Simulation summary

At the DFT (PBEsol) level, MgIr2Sn2 in P-3m1 shows a second-order elastic constant C33 of 295.5 GPa, a second-order elastic constant C44 of 54.34 GPa, a ν_H of 0.320, a longitudinal sound velocity v_l (polycrystalline) of 4.328 km/s, a transverse wave speed c_T in a polycrystalline solid of 2.227 km/s and a Debye temperature derived from elastic moduli of 280.0 K. At the DFT (r2SCAN) level, tetragonal Cs₂NbCl₄Br₂ in I4/mmm shows a second-order elastic constant C33 of 17.07 GPa, a second-order elastic constant C44 of 8.06 GPa, a ν_H of 0.276, a longitudinal sound velocity v_l (polycrystalline) of 2.375 km/s, a transverse wave speed c_T in a polycrystalline solid of 1.320 km/s and a Debye temperature derived from elastic moduli of 137.2 K. According to DFT (PBEsol), SrCa4Mg in P4/mmm has a second-order elastic constant C33 of 21.66 GPa, a second-order elastic constant C44 of 14.15 GPa, a ν_H of 0.280, a longitudinal sound velocity v_l (polycrystalline) of 4.018 km/s, a transverse wave speed c_T in a polycrystalline solid of 2.220 km/s and a Debye temperature derived from elastic moduli of 217.0 K. At the r²SCAN+D3(BJ) level, rhombohedral Ga₂PbBr₆ in R3 shows a second-order elastic constant C33 of 18.84 GPa, a second-order elastic constant C44 of 3.68 GPa and a ν_H of 0.282. According to hybrid DFT (HSE06), Ca4Pt2Pd in R-3m has a second-order elastic constant C33 of 78.63 GPa, a second-order elastic constant C44 of 29.61 GPa, a ν_H of 0.297, a longitudinal sound velocity v_l (polycrystalline) of 3.645 km/s, a transverse wave speed c_T in a polycrystalline solid of 1.958 km/s and a Debye temperature derived from elastic moduli of 224.3 K. At the DFT (PBEsol) level, ScPd2Zn3 in P6/mmm shows a second-order elastic constant C33 of 250.1 GPa, a second-order elastic constant C44 of 45.87 GPa and a ν_H of 0.332. At the DFT (r2SCAN) level, Ir2ZnAl in P4/mmm shows a second-order elastic constant C33 of 380.4 GPa, a second-order elastic constant C44 of 133.7 GPa, a ν_H of 0.284, a longitudinal sound velocity v_l (polycrystalline) of 5.224 km/s, a transverse wave speed c_T in a polycrystalline solid of 2.868 km/s and a Debye temperature derived from elastic moduli of 399.8 K. According to BEEF-vdW, rhombohedral Pt₅Cu₃ in R3̄m has a second-order elastic constant C33 of 296.4 GPa, a second-order elastic constant C44 of 54.47 GPa and a ν_H of 0.331. According to DFT (PBEsol), tetragonal HfNi₂Si₂ in P4/nmm has a second-order elastic constant C33 of 234.9 GPa, a second-order elastic constant C44 of 94.43 GPa, a ν_H of 0.334, a longitudinal sound velocity v_l (polycrystalline) of 5.705 km/s, a transverse wave speed c_T in a polycrystalline solid of 2.846 km/s and a Debye temperature derived from elastic moduli of 402.3 K. According to DFT (PBEsol), tetragonal Y₄SiSe₃ in I4/mmm has a second-order elastic constant C33 of 192.2 GPa, a second-order elastic constant C44 of 31.72 GPa, a ν_H of 0.248, a longitudinal sound velocity v_l (polycrystalline) of 5.185 km/s, a transverse wave speed c_T in a polycrystalline solid of 3.003 km/s and a Debye temperature derived from elastic moduli of 347.2 K. At the DFT (r2SCAN) level, BaCa3Sb2O in I4mm shows a second-order elastic constant C33 of 41.91 GPa, a second-order elastic constant C44 of 22.34 GPa, a ν_H of 0.227, a longitudinal sound velocity v_l (polycrystalline) of 4.150 km/s, a transverse wave speed c_T in a polycrystalline solid of 2.467 km/s and a Debye temperature derived from elastic moduli of 266.0 K. At the DFT-LDA level, tetragonal Li₂TlAsSe₄ in I4̄2m shows a second-order elastic constant C33 of 37.13 GPa, a second-order elastic constant C44 of 4.74 GPa, a highest phonon frequency at q = 0 for the cell used in the calculation of 364.2 cm⁻¹, a ν_H of 0.372, a longitudinal sound velocity v_l (polycrystalline) of 2.892 km/s and a transverse wave speed c_T in a polycrystalline solid of 1.306 km/s. According to DFT (PBEsol), hexagonal ScZrSe₃ in P6̄c2 has a second-order elastic constant C33 of 135.8 GPa, a second-order elastic constant C44 of 42.91 GPa, a ν_H of 0.195, a longitudinal sound velocity v_l (polycrystalline) of 4.199 km/s, a transverse wave speed c_T in a polycrystalline solid of 2.585 km/s and a Debye temperature derived from elastic moduli of 297.7 K. According to DFT (PBEsol), NiAu2Sb6 in P-31m has a second-order elastic constant C33 of 102.0 GPa, a second-order elastic constant C44 of 45.94 GPa, a ν_H of 0.323, a longitudinal sound velocity v_l (polycrystalline) of 3.773 km/s, a transverse wave speed c_T in a polycrystalline solid of 1.930 km/s and a Debye temperature derived from elastic moduli of 222.6 K. According to hybrid DFT (HSE06), hexagonal MoRu₃ in P6₃/mmc has a second-order elastic constant C33 of 665.4 GPa, a second-order elastic constant C44 of 190.2 GPa, a ν_H of 0.265, a longitudinal sound velocity v_l (polycrystalline) of 7.028 km/s, a transverse wave speed c_T in a polycrystalline solid of 3.977 km/s and a Debye temperature derived from elastic moduli of 550.4 K. At the DFT (r2SCAN) level, tetragonal Cd₂SePo in I4̄2d shows a second-order elastic constant C33 of 52.58 GPa, a second-order elastic constant C44 of 19.39 GPa, a ν_H of 0.359, a longitudinal sound velocity v_l (polycrystalline) of 3.066 km/s, a transverse wave speed c_T in a polycrystalline solid of 1.437 km/s and a Debye temperature derived from elastic moduli of 149.7 K. At the DFT (r2SCAN) level, hexagonal Hf₃Zr₃GaBi₂ in P6̄2m shows a second-order elastic constant C33 of 153.0 GPa, a second-order elastic constant C44 of 66.47 GPa, a mixing energy relative to Hf₆GaBi₂ and Zr₆GaBi₂ in the P6̄2m structure of -46.70 meV/atom, a ν_H of 0.276, a longitudinal sound velocity v_l (polycrystalline) of 4.226 km/s and a transverse wave speed c_T in a polycrystalline solid of 2.351 km/s. At the DFT (PBEsol) level, tetragonal WPtCu in P4/nmm shows a second-order elastic constant C33 of 316.5 GPa, a second-order elastic constant C44 of 115.4 GPa, a ν_H of 0.314, a longitudinal sound velocity v_l (polycrystalline) of 4.721 km/s, a transverse wave speed c_T in a polycrystalline solid of 2.457 km/s and a Debye temperature derived from elastic moduli of 339.6 K. At the DFT (PBEsol) level, rhombohedral Ag₂PbMnCl₆ in R3̄ shows a second-order elastic constant C33 of 37.03 GPa, a second-order elastic constant C44 of 9.10 GPa, a largest atomic spin magnetic moment of 4.417 μ_B, a ν_H of 0.381, a longitudinal sound velocity v_l (polycrystalline) of 3.097 km/s and a transverse wave speed c_T in a polycrystalline solid of 1.360 km/s. According to vdW-DF, trigonal RbAg₃Se₂ in P3̄m1 (remark: doubtful: it relaxed to a cell whose proportions differ from the given one's by over 8%) has a second-order elastic constant C33 of 17.05 GPa, a second-order elastic constant C44 of 14.79 GPa, a ν_H of 0.269, a longitudinal sound velocity v_l (polycrystalline) of 2.422 km/s, a transverse wave speed c_T in a polycrystalline solid of 1.362 km/s and a Debye temperature derived from elastic moduli of 142.5 K. According to DFT (PBEsol), hexagonal Hf₃IrAl₃Si₂ in P6̄2m has a second-order elastic constant C33 of 255.0 GPa, a second-order elastic constant C44 of 97.54 GPa, a ν_H of 0.311, a longitudinal sound velocity v_l (polycrystalline) of 4.988 km/s, a transverse wave speed c_T in a polycrystalline solid of 2.614 km/s and a Debye temperature derived from elastic moduli of 343.4 K. According to DFT (PBEsol), trigonal Hf₂ZrC₂N in P3m1 has a second-order elastic constant C33 of 491.6 GPa, a second-order elastic constant C44 of 203.9 GPa, a ν_H of 0.195, a longitudinal sound velocity v_l (polycrystalline) of 6.813 km/s, a transverse wave speed c_T in a polycrystalline solid of 4.194 km/s and a Debye temperature derived from elastic moduli of 599.5 K. According to DFT (r2SCAN), tetragonal NbRh₃In₂ in P4/mmm has a second-order elastic constant C33 of 251.9 GPa, a second-order elastic constant C44 of 97.96 GPa, a ν_H of 0.329, a longitudinal sound velocity v_l (polycrystalline) of 5.145 km/s, a transverse wave speed c_T in a polycrystalline solid of 2.600 km/s and a Debye temperature derived from elastic moduli of 343.0 K. According to DFT (r2SCAN), tetragonal CaIrCoSi₂ in I4̄m2 has a second-order elastic constant C33 of 204.2 GPa, a second-order elastic constant C44 of 90.17 GPa, a ν_H of 0.222, a longitudinal sound velocity v_l (polycrystalline) of 5.941 km/s, a transverse wave speed c_T in a polycrystalline solid of 3.550 km/s and a Debye temperature derived from elastic moduli of 466.1 K.